First-principles data

hybrid DFT (HSE06) run on Ta4CuPtAl4 [Amm2] finished: formation energy = -0.41 eV per atom
DFT-PBEsol run on Mn4Al3Si (manganese aluminum silicide) [No. 123], +2.25% (001) biaxial strain, out-of-plane dimension fixed (remark: without LO-TO splitting) finished: highest zone-center phonon frequency = 341 cm⁻¹
DFT (r2SCAN) run on Hg3 Se1 Sn1 Te3 [No. 123], lattice parameters set to Pb3SnSeTe3 values finished: lowest optical phonon at the zone centre (negative if imaginary) = -72.12 cm⁻¹
hybrid DFT (HSE06) run on Al1 Nb1 O6 Pb1 Sr1 [No. 216] finished: volume = 11.9 Å³ per atom